Calculated properties

crystal & symmetry & case & functional & remark & result \\
\hline
Ge vacancy near the SiO$_2$/strained Si$_{0.75}$Ge$_{0.25}$(110) interface (in-plane lattice parameter of Si) & - & interface 1, 2.9 Å into the Si$_{0.75}$Ge$_{0.25}$, site coordinated by 1 Ge and 3 Si, Fermi level at the valence-band maximum of Si$_{0.75}$Ge$_{0.25}$, relative to Ge & HSE06 hybrid DFT & one site in one model; not converged with the cell's size; not checked against measurements & formation energy (charge 0) 3.54 eV \\
interstitial hydrogen close to the interface between Al$_2$O$_3$ and Al$_{0.25}$Ga$_{0.75}$N(0001) & - & Al$_{0.25}$Ga$_{0.75}$N(0001) Ga-face/amorphous Al$_2$O$_3$, interface 1, 5.1 Å into the Al$_2$O$_3$, bonds to 1 O (q = +1), to 2 Al (q = -1), E$_F$ at E$_V$ of Al$_{0.25}$Ga$_{0.75}$N, chemical potential from H$_2$ molecules & HISS & one site in one model; not checked against measurements & formation energy (charge +1) -3.24 eV \\
SiH$_3$SiH$_2$* on O-precovered Ru(10-15), 8.9 O nm⁻² & - & surface cell area 1.35 nm² & r2SCAN+rVV10//rev-vdW-DF2 & the same calculation in rev-vdW-DF2 missed its lab check on clean surfaces; the layer rearranges into a higher form than its reference, and a lower one may exist; an adsorbate has partly split; an adsorbed state may be short-lived; the search may have missed a lower arrangement of the layer & formation energy (against SiH4(g) and H2(g)) -2.42 eV; change in adsorption energy from the clean surface (positive if weaker) 2.23 eV \\
hydrogen-occupied oxygen vacancy (one H) in a-In-Ga-Mg-O, metal atomic ratio In:Ga:Mg = 1:1:1 & - & site mean, E$_F$ set to the CBM, μ values = ½E(O$_2$) and ½E(H$_2$) & HSE06 (relaxed in HSE06) & a learned potential made the glass; not checked against measurements & formation energy (charge +1) 3.65 eV \\
interstitial Cl in amorphous Ga-Zn-O with an Ga/Zn atomic ratio of 1/2 & - & at a site where it rests at charge -1 as a chloride ion, with Cl bonded to Zn at 2.29 Å, Zn at 2.59 Å, Zn at 2.78 Å, Zn at 2.79 Å, Fermi level at the conduction band minimum, against ½Cl2 & DD-PBE0 & a learned potential made the glass; not checked against measurements; one site in one model; includes a lasting rearrangement of the glass & formation energy (charge -1) -1.88 eV \\
CHNH/RuAl(110) with mixed Al/Ru termination & - & - & rev-vdW-DF2 & this method missed its lab check & formation energy (against CH4(g), NH3(g) and H2(g)) 0.60 eV \\
AlH(CH3) adsorbed on Al-terminated γ-TiAl(110) precovered with 4.4 N(CH3)2 per nm² & - & surface cell area 1.37 nm² & RPBE//rev-vdW-DF2 & the same calculation in rev-vdW-DF2 missed its lab check on clean surfaces; the layer rearranges into a higher form than its reference, and a lower one may exist & formation energy (against Al(s) and CH4(g)) 0.24 eV; change in adsorption energy from the clean surface (positive if weaker) 0.22 eV \\
CCCC(CF2)O adsorbed on Al/Cu-terminated η2-CuAl(001) (axes b < c < a) & - & - & RPBE//rev-vdW-DF2 & the same calculation in rev-vdW-DF2 missed its lab check & formation energy (against CH4(g), H2O(g), HF(g) and H2(g)) 10.68 eV \\
Ga vacancy near the interface of SiO$_2$ on the polar faces of Al$_{0.25}$Ga$_{0.75}$N & - & 5.8 Å into the Al0.25Ga0.75N from interface 1, the metal face, (0001), of Al0.25Ga0.75N against SiO2, at a site bonded to 4 N, Fermi level at the VBM of Al0.25Ga0.75N, against α-Ga & HISS & one site in one model; a hybrid's energy for a metal is a doubtful reference; not checked against measurements & formation energy (charge -1) 9.10 eV \\
Al(N(CH3)2)Cp adsorbed on Al-terminated NiAl(100) & - & - & optB88-vdW//rev-vdW-DF2 & the same calculation in rev-vdW-DF2 missed its lab check; an adsorbate's ring lies on the surface, and has nearly left its metal & formation energy (against Al(s), CH4(g), NH3(g) and H2(g)) 4.10 eV \\
RuSi & #221 & neutral vacant Si site (Va$_{Si}$), Δμ$_i$ ≤ 0 and vacancy E$_f$ ≥ 0 as the only bounds on the rich limits, no limits from other compounds & PBEsol on r2SCAN geometries & not checked against measurements & formation energy (Ru-rich) 0.00 eV; formation energy (Si-rich) 0.92 eV \\
surface-bound NiI on aluminum-terminated Ni$_2$Al$_3$(10-11) & - & - & RPBE//rev-vdW-DF2 & the same calculation in rev-vdW-DF2 missed its lab check & formation energy (against Ni(s), HI(g) and H2(g)) -2.35 eV \\
interstitial hydrogen close to the interface between Al$_2$SiO$_5$ and GaN(0001) & - & GaN(000-1) N-face/amorphous Al$_2$SiO$_5$, interface 2, 2.3 Å into the Al$_2$SiO$_5$, bonds to 2 O (q = +1), to 1 Al (q = -1), E$_F$ at E$_V$ of GaN, chemical potential from H$_2$ molecules & HSE06 hybrid DFT & one site in one model; the H stays a proton, with its electrons on the stack's own atoms; not checked against measurements & formation energy (charge 0) 2.04 eV \\
an O vacancy in amorphous In-Ga-Zn oxide (In:Ga:Zn = 3:2:1) & - & mean over 5 sites with 2 In + 1 Ga + 1 Zn around the O site, Fermi level at the conduction band minimum, against ½O2 & HSE06 hybrid DFT & a learned potential made the glass; not checked against measurements & formation energy (charge +2) 2.96 eV \\
EtCp adsorbed on Si-terminated NiSi2(111) precovered with 15.6 Si per nm² & - & surface cell area 1.15 nm² & optB88-vdW//rev-vdW-DF2 & the same calculation in rev-vdW-DF2 missed its lab check on clean surfaces & formation energy (against CH4(g) and H2(g)) 5.52 eV \\
Ga substituting for Si near the Si$_3$N$_4$/GaN interfaces on both polar faces & - & 4.0 Å into the amorphous Si3N4 from interface 1, the Ga face, (0001), of GaN against Si3N4, at a site bonded to 4 N, Fermi level at the VBM of GaN, against α-Ga and Si & HISS & one site in one model; a hybrid's energy for a metal is a doubtful reference; not checked against measurements & formation energy (charge 0) 4.26 eV; formation energy (charge -1) 5.32 eV \\
Ta(CH$_3$)Cl$_2$ on N-terminated ε-TaN(10-11) & - & - & rev-vdW-DF2 & this method missed its lab check & formation energy (against Ta(s), CH4(g), HCl(g) and H2(g)) -3.71 eV \\
Rh(100) with adsorbed CH$_3$CH$_2$CH$_2$CH & - & - & r2SCAN+rVV10//rev-vdW-DF2 & the same calculation in rev-vdW-DF2 missed its lab check & formation energy (against CH4(g) and H2(g)) 2.19 eV \\
N vacancy near the interface of SiO2 on Si3N4 (model 2) & - & site in the amorphous SiO$_2$ film, 0.4 Å off interface 2, CN = 3 (Si), electron chemical potential at the a-Si$_3$N$_4$ VBM, with respect to N$_2$ molecules & HSE06 hybrid DFT & one site in one model; includes a wider rearrangement of the stack; the defect moves or rebonds away from this site; not checked against measurements & formation energy (charge +1) 0.89 eV \\
H adatom on Ir(211) already carrying 1.8 CH$_2$CHCH$_2$ species/nm² & - & surface cell area 1.09 nm² & rev-vdW-DF2 & this method missed its lab check on clean surfaces & formation energy (against H2(g)) -0.75 eV; change in adsorption energy from the clean surface (positive if weaker) 0.02 eV \\
H interstitial near the interface of pseudomorphic Al$_{0.5}$Ga$_{0.5}$N with GaN(0001) & - & 0.1 Å into the Al0.5Ga0.5N from interface 2, the N face, (000-1), of GaN against Al0.5Ga0.5N, bonded to 1 Ga + 1 N at charge +1, bonded to 2 Al + 1 Ga at charge -1, Fermi level at the VBM of GaN, against H2 molecules & HSE06 hybrid DFT & one site in one model; not checked against measurements & formation energy (charge +1) -0.66 eV; formation energy (charge 0) 2.95 eV; formation energy (charge -1) 4.73 eV \\
interstitial H near the interface of SiO2 on the polar faces of 4H-SiC & - & 3.1 Å into the amorphous SiO2 from interface 2, the C face, (000-1), of 4H-SiC against SiO2, bonded to 1 O at charge +1, bonded to 1 O at charge -1, Fermi level at the VBM of 4H-SiC, against H2 molecules & HSE06 hybrid DFT & one site in one model; its rebonding leaves an atom further out short of a bond; the H stays a proton, with its electrons on the stack's own atoms; not checked against measurements & formation energy (charge 0) -1.20 eV; formation energy (charge -1) 0.73 eV \\
interstitial H in amorphous In-Hf-Zn oxide (In:Hf:Zn = 3:1:2) & - & mean over 3 sites with 2 In + 1 Hf around the hydroxyl's O, Fermi level at the conduction band minimum, against ½H2 & HSE06 hybrid DFT & a learned potential made the glass; not checked against measurements & formation energy (charge +1) -0.36 eV \\
Ga_Al near the a-Al$_2$O$_3$/a-InGa$_3$Zn$_2$O$_8$ interface & - & 2.0 Å into the amorphous Al2O3 from interface 2, at a site bonded to 4 O, Fermi level at the VBM of amorphous InGa3Zn2O8, against α-Ga and fcc Al & HSE06 hybrid DFT & one site in one model; a hybrid's energy for a metal is a doubtful reference; not checked against measurements & formation energy (charge +1) 1.96 eV; formation energy (charge 0) 2.91 eV \\
a-InGaZnO$_4$ with interstitial F & - & site where it relaxes to a fluoride ion in the -1 charge state, F coordinated to Ga (1.94 Å) and Zn (2.00 Å), Fermi level at the CBM, relative to ½F$_2$ & r2SCAN meta-GGA & a learned potential made the glass; not checked against measurements; one site in one model; includes a lasting rearrangement of the glass & formation energy (charge -1) -3.20 eV \\
interstitial H near the interface of pseudomorphic Ge on Si(001) & - & 4.1 Å into the Si from interface 1, bonded to 2 Si at charge +1, bonded to 1 Si at charge -1, Fermi level at the VBM of Ge, against H2 molecules & HSE06 hybrid DFT & one site in one model; not checked against measurements & formation energy (charge 0) 1.81 eV; formation energy (charge -1) 1.47 eV \\
near-interface hydrogen interstitial in HfO$_2$/SiO$_2$/strained Si$_{0.5}$Ge$_{0.5}$(001) (lattice-matched in plane to Si) & - & 1.3 Å into the amorphous SiO2 from interface 1, the upper (001) face of Si0.5Ge0.5 against SiO2, bonded to 1 Si at charge +1, bonded to 1 Si at charge -1, Fermi level at the VBM of Si0.5Ge0.5, against H2 molecules & HISS & one site in one model; not checked against measurements & formation energy (charge -1) 0.93 eV \\
chemisorbed N atom on acac-modified Mo(110) (ligand density 2.3 nm⁻²) & - & 1.75 nm² cell, acac: acetylacetonate & optB88-vdW//rev-vdW-DF2 & the same calculation in rev-vdW-DF2 missed its lab check on clean surfaces; the layer has a lower arrangement that the search missed & formation energy (against NH3(g) and H2(g)) -0.92 eV \\
N_O near the a-HfO$_2$/a-SiO$_2$ interface & - & 0.7 Å into the amorphous HfO2 from interface 1, at a site bonded to 1 Hf + 1 Si, Fermi level at the VBM of amorphous HfO2, against N2 molecules and O2 molecules & HISS & one site in one model; not converged with the cell's size; not checked against measurements & formation energy (charge +3) 2.24 eV; formation energy (charge +2) 2.05 eV \\
interstitial O in amorphous In2O3 & - & at a site where it rests at charge 0 as a peroxide ion, with O bonded to In at 2.20 Å, In at 2.49 Å, In at 2.58 Å, In at 2.65 Å, and O bonded to In at 2.21 Å, In at 2.27 Å, In at 2.31 Å, Fermi level at the conduction band minimum, against ½O2 & HSE06 hybrid DFT & a learned potential made the glass; not checked against measurements, and a related check on crystals missed; a single hole may be bound too weakly; one site in one model; a lower form of another sort isn't counted & formation energy (charge -1) 0.99 eV \\
nitrogen incorporated in place of oxygen in an amorphous oxide of In, Ga and Zn in the atomic ratio 1:1:4 & - & Fermi energy at the conduction band edge, ½N$_2$ and ½O$_2$ reference states, O site formerly bound to Ga (1.83 Å), Zn (1.98 Å), In (2.05 Å) & DD-PBE0 & a learned potential made the glass; not checked against measurements, and a related check on crystals missed; one site in one model; includes a lasting rearrangement of the glass & formation energy (charge +1) 5.36 eV \\
hydrogen interstitial near the heterointerface of an amorphous Al$_2$O$_3$ film on amorphous InGaZnO$_4$ & - & distance to interface 2 = 5.2 Å, in a-Al$_2$O$_3$, CN(O) = 1 at q = +1, CN(Al) = 1 at q = -1, E$_F$ - E$_{VBM}$(a-InGaZnO$_4$) = 0, μ referenced to H$_2$ molecules & HSE06 hybrid DFT & one site in one model; its depth differs with its charge; not checked against measurements & formation energy (charge -1) 4.43 eV \\